DFT results

orthorhombic CaBaAsI (Pmm2) was studied in DFT-PBEsol, where its softest optical mode frequency at q = 0 (negative if unstable) equals 17.36 cm^-1.
Within PET-OMat-S (machine-learned potential), tetragonal Zr2TaN3 (I4/mmm) is found to have a softest optical mode frequency at q = 0 (negative if unstable) of 44.75 cm^-1.